The (0001) surface of BeO in P63/m (5.5 Å film) was studied in PBEsol, where its VBM depth below vacuum equals 7.50 eV.
Within MACE-MPA-0 (machine-learned potential), the (110) surface of ScNi2Zn in P4/mmm (4.4 Å film) is found to have a surface formation energy of 1.15 J m-2.